HSE06@PBE predicts that a freestanding sheet of WMoTe4 (No. 12) (2 monolayers) (remark: doubtful: the step to a band edge, which was taken from another method's bands, may not hold here) has an ionization energy of 4.81 eV.